[DFT (PBE)] MnVAsSb (P3m1), at 6 GPa: net spin moment = 0.78 μB/atom
[PBE+D3(BJ)] Mg3CdO4 (C2/m): calculated VBM–CBM gap = 2.38 eV
[DFT (PBE)] Ge3Si3N8 (C2): unit-cell edge length a = 9.462 angstrom, unit cell dimension b = 6.709 angstrom, unit-cell edge length c = 6.644 angstrom, density ρ = 4.567 g/cm³, mean NN distance = 1.779 angstrom, lattice parameter β (conventional cell) = 134.4 deg
[r²SCAN+rVV10] ZrPb3C4 (Pm), at 3 GPa: near-Fermi-level density of states (DOS, window half-width ≈ 0.2 eV) = 0.239 states/eV per atom
[DFT (PBEsol)] TiP-type ZrP: lowest zone-center optical phonon frequency (negative if imaginary) = 110.0 cm-1
[PBE0@PBE] LiBiO3 (R3c), at 12 GPa: calculated VBM–CBM gap = 2.81 eV; vs experiment: LiBiO3 (Pccn) at ambient pressure: optical gap 1.63 eV (diffuse reflectance)
[DFT-LDA] GaBAsSb (Pmm2) (remark: doubtful: it includes the strain energy of another functional's geometry): E_form = 0.18 eV atom⁻¹
[DFT-LDA] Pt2SSe3 (P3m1): E_form = -0.45 eV atom⁻¹
[RPBE] Al2B2N3Sb (P3m1), at 15 GPa: near-Fermi-level density of states (DOS, window half-width ≈ 0.2 eV) = 0.151 states/eV per atom
[DFT (PBE)] WVSe4 (Cmmm): DOS(EF) = 0.904 states/eV per atom, spin polarization P close to the Fermi level = 15.50 %
[DFT (r2SCAN)] TaAl5 (P6322): average volume per atom = 15.9 Å3/atom
[MACE-MPA-0+D3(BJ) (machine-learned potential)] Sr2CaHf2O7 (I4mm): lowest zone-center optical phonon frequency (negative if imaginary) = -112.6 cm-1